{"formula": "AgCaAsS4", "sg": "I-4", "xc": "AM05", "harmonic mean of the directional hole effective masses [m₀]": 2.051}
{"formula": "ordered Rb2S0.5Se0.5", "sg": "P4/mmm", "xc": "vdW-DF-cx", "remark": "doubtful", "harmonic mean of the directional hole effective masses [m₀]": 2.622}
{"formula": "ordered Cs0.5Rb0.5SbS0.5Te1.5", "sg": "P1", "xc": "AK13", "harmonic mean of the directional hole effective masses [m₀]": 2.313}
{"formula": "RbTlSn2Cl6", "sg": "R3", "xc": "r²SCAN", "remark": "doubtful: it relaxed to a cell whose proportions differ from the given one's by over 8%", "harmonic mean of the directional hole effective masses [m₀]": 1.383, "G_Hill [GPa]": 1.93, "isotropic Young's modulus in the Voigt–Reuss–Hill (VRH) scheme [GPa]": 5.42, "single-crystal elastic constant C11 [GPa]": 17.70, "single-crystal elastic constant C12 [GPa]": 13.17}